With r2SCAN+rVV10, we obtain for the reaction HfCl4 → HfCl3* + Cl* at a full inhibitor layer of ethanol (bound by EtOH → C2H5O* + ½ H2; 4.7 per nm²) on clean Cu(111) surface (1.48 nm² cell) (remark: includes a rearrangement of the surface; the inhibitors move aside, over an unknown barrier) a qB(reacting Cu, TS) from Bader charge analysis of 0.13 e, a qB(reacting Hf, TS) from Bader charge analysis of 2.54 e and a qB(reacting Cl, TS) from Bader charge analysis of -0.60 e.